[r2SCAN] a-InGaZnO4 obtained at a quenching rate of 270 K ps⁻¹, O atom (bonded to 4 Zn; 3.56 Å from the defect) at interstitial H (charge +1; as a hydroxyl; nearest metals Ga at 2.5 Å, Ga at 2.6 Å, Ga at 2.7 Å, In at 2.8 Å and Zn at 2.8 Å) (remark: not checked against measurements; a learned potential made the glass; without the cell's charged background, about 0.2 eV higher per unit of positive charge; with the core hole its sign may differ): initial-state contribution to the O 1s binding energy shift from the average over O atoms in the defect-free film = -0.77 eV, initial-state oxygen 1s core-electron binding energy minus that of the same atom without the defect = 0.02 eV